Calculated properties

Bi$_{2}$Sb$_{2}$Se$_{3}$TeS$_{2}$ [No. 6], two-dimensional crystal, thickness 1 layer / MACE-MPA-0+D3(BJ) (machine-learned potential) / cleavage energy 0.36 J/m2
BiSb3S2Te4 [Cm], P substituting for S (next to 3 Bi), 1 in 6 / PBE+D3(BJ) / substitutional energy 1.49 eV
In$_{2}$PAs [No. 160], neutral P vacancy (site 2 of 2), 32-atom cell, μ$_{i}$ = μ$_{i}$(pure element) / DFT (PBE) / E$_{form}$ 2.23 eV
Al2CO [Ima2], (100) surface, 7.9 Å film / DFT (PBE) / surface energy per unit area 1.50 J/m2
TaNbP$_{2}$ (tantalum niobium phosphide) [No. 44], (0 1 0) facet, film 8.4 angstroms in thickness / PET-MAD-S 1.6 (machine-learned potential) / surface energy per unit area 2.81 J/m2
HfZrCl8 [P2] / DFT (LDA) (remark: doubtful: it includes the strain energy of another functional's geometry) / HfCl$_{4}$–ZrCl$_{4}$ mixing energy (P2/c endmembers as reference) -0.139 meV per atom
lanthanum orthoniobate [No. 88], Ba at the La position, substituted fraction x = 1/4 / DFT (LDA) (remark: doubtful: it includes the strain energy of another functional's geometry) / substitutional energy 4.62 eV
WNbTe4, neutral Nb-site vacancy in a sheet, 36-atom supercell, elemental reference states / DFT (PBEsol) / E$_{form}$ 2.84 eV
Mg$_{2}$ZnO$_{3}$ (magnesium zinc oxide) [No. 164], (10$\bar{1}$0) facet, film 7.7 angstroms in thickness / SevenNet-0 (machine-learned potential) / surface energy per unit area 2.34 J/m2
FeB-type TiSi [Pnma], (001) surface, 10.0 Å film / DFT (PBE) / average distance from each atom to its closest neighbor 2.469 Å / vertical distance between the film's topmost and bottommost nuclei 9.193 Å / shortest nearest-neighbor distance 2.383 Å
rock-salt hafnium mononitride, O at the N position, substituted fraction x = 1/16 / DFT (PBE) / D(E) averaged from about 0.4 eV below to about 0.4 eV above E$_{F}$ 0.300 states/eV per atom
Si$_{3}$C$_{2}$Ge [No. 119], (1 0 0) facet, film 6.5 angstroms in thickness / DFT (r2SCAN) (remark: doubtful) / work function φ 4.37 eV
Zr$_{2}$CO [No. 166], (10$\bar{1}$0) facet, film 4.7 angstroms in thickness / SevenNet-0 (machine-learned potential) / surface energy per unit area 1.91 J/m2
Al$_{6}$AsP$_{3}$Sb$_{2}$ [No. 5] / PBE0 (remark: doubtful: it includes the strain energy of another functional's geometry) / Al$_{3}$As$_{2}$Sb–Al$_{3}$P$_{2}$Sb mixing energy (I$\bar{4}$m2 endmembers as reference) 1.513 meV per atom
Bi$_{2}$ScTiO$_{6}$ (bismuth scandium titanium oxide) [No. 146] / DFT (PBEsol) / D$_{calc}$ 7.951 g/cm³ / average distance from each atom to its closest neighbor 2.077 Å / a 5.746 Å / unit-cell parameter c 13.30 Å / average bond length from Sc to its 6 closest atoms 2.108 Å / average bond length from Ti to its 6 closest atoms 2.019 Å
Ga3Al5Sb2As6 [Cm] / DFT (PBE) / ΔE$_{f}$ -0.35 eV per atom
HfZrS$_{2}$Se$_{2}$ [No. 12] / HSE06@PBE (remark: doubtful: the step to a band edge, which was taken from another method's bands, may not hold here) / calculated direct gap E$_{g}$,dir 1.086 eV
CaF2-type cobalt disilicide, neutral antisite Co on the Si sublattice, 48-atom supercell / DFT (PBE) / mean outward displacement of first-shell atoms from the defect site -0.003 Å / greatest distance moved by any host atom 0.019 Å
scandium monogermanide [No. 63], (0 0 1) facet, film 5.6 angstroms in thickness / DFT (PBEsol) / surface energy per unit area 1.48 J/m2
ScTaMnCo intermetallic [No. 99], (1 1 0) facet, film 8.6 angstroms in thickness / DFT (PBE) (remark: doubtful) / D(E) averaged from about 0.2 eV below to about 0.2 eV above E$_{F}$ 1.150 states/eV per atom
Sn$_{2}$SbBr [No. 187], (11$\bar{2}$0) facet, film 4.3 angstroms in thickness / hybrid DFT (HSE06) / calculated E$_{g}$ 0.75 eV
hexagonal zinc(II) sulfide / DFT (PBE) / calculated maximum gap around the Fermi energy 2.078 eV / calculated energy gap between occupied and unoccupied states 2.078 eV [experiment: band gap 3.91 eV (2H, 2 K, gap at Gamma)]
GeSiN$_{2}$O [No. 9] / DFT (PBE) / average bond length from Ge to its 4 closest atoms 1.827 Å
HfZrTi$_{2}$O$_{8}$ (hafnium zirconium titanium oxide) [No. 6] / DFT (PBEsol) / Γ-point frequency of the computational cell's topmost phonon branch 972.9 cm^-1 / ZrTiO$_{4}$–HfTiO$_{4}$ mixing energy (Pmc21 endmembers as reference) 0.157 meV per atom